r²SCAN predicts that the (100) surface of Ga2NAs [Pmn21] (5.4 Å film) has a mean nearest-neighbour (NN) spacing of 2.042 Å, a height difference between the highest and lowest nuclei in the film of 4.546 Å and a shortest interatomic distance of 1.873 Å.
r²SCAN gives substitutional Sn on the Al site (Sn_Al) in aluminum niobate [#60] (site fraction 1/8) a calculated largest gap near E_F of 2.974 eV and a calculated HOMO-LUMO energy gap ΔE_HL of 0.089 eV.
PBEsol predicts that InGa2AlSb4 [Pmm2] (under -1.6% of biaxial strain in the (001) plane ({001} on the underlying tetragonal axes)) has a lattice parameter along the a axis of 4.333 Å, a cell parameter along the b axis of 4.337 Å and a lattice parameter c of 12.63 Å.
r²SCAN predicts that ordered Mg₁.₅Zn₀.₅In [#189] (remark: doubtful) has a DOS within ~0.4 eV of E_F of 0.394 states/eV per atom.